First-principles data

clean Co(0001), MoCl5 adsorbed on a full inhibitor layer of acetic acid (bound by AcOH → C2H3O2* + ½ H2; 6.8 per nm²), less one molecule per cell,, A = 1.47 nm² per cell | optB88-vdW//r2SCAN+rVV10 (remark: not checked against measurements; it binds more strongly between the inhibitors; the adsorbed precursor is ionized, so this holds only at about one per cell) | molecular adsorption energy (negative if bound): -1.72 eV
hydroxylated m-ZrO₂(1̄11) slab carrying 4.5 bridging OH per nm², MoO2Cl2 adsorbed on a full inhibitor layer of butylphosphonic acid (bound by BuPO3H2 + OH* → PC4H10O3* + H2O; 4.5 per nm²), less one molecule per cell,, A = 1.33 nm² per cell | rev-vdW-DF2//r2SCAN+rVV10 (remark: not checked against measurements; includes a rearrangement of the surface; the reference layer relaxed to a lower form) | molecular adsorption energy (negative if bound): -0.52 eV
clean Cu(111), tricarbonyl(2,3-dimethylbutadiene)ruthenium adsorbed on a full inhibitor layer of butylphosphonic acid (bound by BuPO3H2 → PC4H10O3* + ½ H2; 5.4 per nm²), less one molecule per cell,, A = 1.48 nm² per cell | r2SCAN+rVV10 (remark: not checked against measurements; the reference layer relaxed to a lower form) | molecular adsorption energy (negative if bound): -0.49 eV
non-crystalline Si₃N₄ with 4.3 surface NH₂ and 4.3 surface NH per square nanometer, MoO2Cl2 adsorbed on a full inhibitor layer of CF3COOH (bound by CF3COOH + NH2* → C2O2F3* + NH3; 3.4 per nm²), A = 1.16 nm² per cell | ωB97M-V//r2SCAN+rVV10 (remark: not checked against measurements; one patch of a glass that a learned potential made; the slab has a lower form) | molecular adsorption energy (negative if bound): -0.82 eV
clean Ru(0001), bis(cyclopentadienyl)ruthenium adsorbed on a full inhibitor layer of trimethoxy(propyl)silane (bound by Si(nPr)(OMe)3 → SiC6H15O3* + ½ H2; 1.9 per nm²), A = 1.57 nm² per cell | r2SCAN+rVV10 (remark: not checked against measurements) | molecular adsorption energy (negative if bound): -0.73 eV
amorphous Al₂O₃ surface bearing 7.2 OH groups per nm², MoCl5 adsorbed on a full inhibitor layer of acetic acid (bound by AcOH + OH* → C2H3O2* + H2O; 5.4 per nm²), A = 1.11 nm² per cell | optB88-vdW//r2SCAN+rVV10 (remark: not checked against measurements; one patch of a glass that a learned potential made; the reference layer relaxed to a lower form; the slab has a lower form) | molecular adsorption energy (negative if bound): -1.24 eV
disordered RuO2 layer on Ru(0001), with 3.8 OH per nm² (a model of ruthenium's native oxide), tricarbonyl(trimethylenemethane)ruthenium adsorbed, 1.57 nm² cell | RPBE//r2SCAN+rVV10 (remark: not checked against measurements; includes a change of the surface's moments; its electronic state is in doubt; one patch of a glass that a learned potential made; the adsorbed molecule has a nearly broken bond) | molecular adsorption energy (negative if bound): 1.59 eV
clean W(110), tetraisopropoxohafnium adsorbed on a full inhibitor layer of acetic acid (bound by AcOH → C2H3O2* + ½ H2; 7.4 per nm²), A = 1.48 nm² per cell | optB88-vdW//r2SCAN+rVV10 (remark: not checked against measurements) | molecular adsorption energy (negative if bound): -1.16 eV
Si(100)-(2×1), with one H on each dimer atom, HfI4 adsorbed, 1.18 nm² cell | optB88-vdW//r2SCAN+rVV10 (remark: not checked against measurements) | molecular adsorption energy (negative if bound): -0.64 eV
methylated amorphous SiO2 (a model of SiOCH), with 2.8 Si-CH3 and 1.4 OH per nm², carrying the product of O-H* + Mo(NtBu)2(NMe2)2 → O-Mo(NtBu)2(NMe2)* + HNMe2, H2 adsorbed, A = 1.45 nm² per cell | HSE06-D3(BJ)//r2SCAN+rVV10 (remark: not checked against measurements; one patch of a glass that a learned potential made; the reference surface relaxed to a lower form; the slab may have a lower form) | molecular adsorption energy (negative if bound): -0.08 eV
clean Mo(110), MoCl5 adsorbed on a full inhibitor layer of pivalic acid (bound by tBuCOOH → C5H9O* + O* + ½ H2; 2.6 per nm²), A = 1.54 nm² per cell | r2SCAN+rVV10 (remark: not checked against measurements; it binds more strongly between the inhibitors; the adsorbed precursor is ionized, so this holds only at about one per cell) | molecular adsorption energy (negative if bound): -1.14 eV
amorphous HfO₂ surface bearing 6.7 OH groups per nm², tetrakis(ethylmethylamido)hafnium adsorbed on a full inhibitor layer of bis(dimethylamino)dimethylsilane (bound by SiMe2(NMe2)2 + H* → SiC4H12N* + C2H7N; 1.7 per nm²), A = 1.19 nm² per cell | optB88-vdW//r2SCAN+rVV10 (remark: not checked against measurements; one patch of a glass that a learned potential made) | molecular adsorption energy (negative if bound): -1.33 eV
clean C54-TiSi₂(001), tricarbonyl(trimethylenemethane)ruthenium adsorbed on a full inhibitor layer of butanal (bound by butanal → C4H7O* + H*; 3.8 per nm²), less one molecule per cell,, A = 1.57 nm² per cell | optB88-vdW//r2SCAN+rVV10 (remark: not checked against measurements; the inhibitors move aside, over an unknown barrier; the slab has a lower form) | molecular adsorption energy (negative if bound): -0.88 eV
amorphous TiO₂ surface bearing 4.1 OH groups per nm², bis(ethylcyclopentadienyl)ruthenium adsorbed on a full inhibitor layer of butylphosphonic acid (bound by BuPO3H2 + OH* → PC4H10O3* + H2O; 3.4 per nm²), A = 1.46 nm² per cell | optB88-vdW//r2SCAN+rVV10 (remark: not checked against measurements; one patch of a glass that a learned potential made) | molecular adsorption energy (negative if bound): -1.19 eV
a-MoO₃ with 4.1 OH/nm² (Mo native oxide model), tetrakis(ethylmethylamido)hafnium adsorbed, A = 1.46 nm² per cell | rev-vdW-DF2//r2SCAN+rVV10 (remark: not checked against measurements; an electron probably moves on adsorption; one patch of a glass that a learned potential made) | molecular adsorption energy (negative if bound): -1.84 eV
clean (100)-oriented TiN surface, (benzene)(1,3-cyclohexadiene)ruthenium adsorbed on a full inhibitor layer of aniline (bound by aniline → C6H6N* + ½ H2; 4.5 per nm²), A = 1.78 nm² per cell | r2SCAN+rVV10 (remark: not checked against measurements) | molecular adsorption energy (negative if bound): -0.58 eV
clean Ta(110), butanethiol adsorbed, A = 1.23 nm² per cell | rev-vdW-DF2//r2SCAN+rVV10 (remark: this method missed its lab check on desorption) | molecular adsorption energy (negative if bound): -1.77 eV
a-Ta₂O₅ (4.7 OH nm⁻²) with coadsorbed MoCl₄* + Cl* from MoCl₅ (one surface O abstracted by Mo in the relaxed structure), H2 adsorbed, A = 1.27 nm² per cell | HSE06-D3(BJ)//r2SCAN+rVV10 (remark: not checked against measurements; one patch of a glass that a learned potential made; the precursor's own reaction is doubtful; the reference surface relaxed to a lower form; the slab has a lower form) | molecular adsorption energy (negative if bound): -0.14 eV
amorphous InGaZnO₄ surface bearing 6.9 OH groups per nm², aniline adsorbed, A = 1.16 nm² per cell | optB88-vdW//r2SCAN+rVV10 (remark: not checked against measurements; one patch of a glass that a learned potential made; the slab has a lower form) | molecular adsorption energy (negative if bound): -1.17 eV